Simulation summary

r2SCAN+rVV10 on r2SCAN geometries gives cleavage through a sheet of In on Si sites in the (111) plane of silicon (space group Fd-3m) (Γ_In = 1.95 nm⁻² (1 per 4 primitive 2D cells), cell charge q = 0, cleaved between atomic planes spaced by 2.36 Å) (remark: not checked against measurements; may depend on the slab's thickness; less certain, as the guest may lift the face's reconstruction) a segregation energy per In atom from the bulk to the relaxed fracture surface (negative for an embrittler) of -1.57 eV, a relative change in relaxed W_sep vs. the pure crystal of -14.9 % and an energy per unit cross-sectional area to cleave into two relaxed surfaces of 2.81 J/m². RPBE on rescaled PBEsol geometries gives cleavage through a sheet of In on Co sites in the (0001) plane of Co (space group P63/mmc) (4.78 In per nm² or 1 per 4 primitive cells of the plane, neutral cell, cut between atomic planes 1.98 Å apart) (remark: the same calculation in PBEsol missed its lab check) a segregation energy per In atom from the bulk to the relaxed fracture surface (negative for an embrittler) of -2.18 eV and a relative change in relaxed W_sep vs. the pure crystal of -42.0 %.